Calculated properties

Task: estimate the HSEsol result for Cs<sub>4</sub>TeHI(1 0 0) (I4mm, #107) (11.3 Å thin film).
Answer: ionisation energy 3.08 eV

Task: estimate the LDA result for Rb<sub>3</sub>OI(11-20) (P6<sub>3</sub>/mmc, #194) (7.7 Å thin film).
Answer: ionisation energy 2.70 eV